Task: estimate the HSE06 with independent particles, at long wavelengths result for Cd3ZnSe4 [I-42m] (wavelength: 193).
Answer: long-wavelength refractive index (HSE06-IPA) 2.41 and zero-frequency IPA birefringence from the HSE06 band structure 0.005

Q: What does HSE06 with independent particles, at long wavelengths give for SrGaAsO [P6<sub>3</sub>mc] (wavelength: 589)?
A: The long-wavelength refractive index (HSE06-IPA) is 2.53 and the zero-frequency IPA birefringence from the HSE06 band structure is 0.477.